First-principles data

We ran GGA-PBE on WVN2 (P63/mmc) and found that its volumetric mass density is 11.54 g/cm^3, its ⟨d_NN⟩ is 2.105 Å, its a-axis lattice constant is 2.800 Å, its c lattice constant is 11.14 Å and its average of the 6 shortest interatomic distances from the V site is 2.076 Å.

We ran GGA-PBEsol on HfMoCN (P3m1) and found that its volumetric mass density is 11.40 g/cm^3, its ⟨d_NN⟩ is 2.198 Å, its a-axis lattice constant is 2.970 Å, its c lattice constant is 5.728 Å and its average of the 6 shortest interatomic distances from the Mo site is 2.171 Å.